DFT results

Task: estimate the r²SCAN result for Pt on Hf's site in HfSiO4 (space group I41/amd).
Answer: nearest-neighbour distance dNN of Pt (neighbour: O), charge -2 2.10 Å, platinum displacement from the lattice site in the -2 charge state 0.00 Å, nearest-neighbour distance dNN of Pt (neighbour: O), charge -4 1.96 Å and platinum displacement from the lattice site in the -4 charge state 1.51 Å

Q: What does HSE06 give for a Pt interstitial in zinc oxide (ZnO)?
A: The nearest-neighbour distance dNN of Pt (neighbour: O), charge +1 is 1.92 Å and the nearest-neighbour distance dNN of Pt (neighbour: O), charge 0 is 1.99 Å.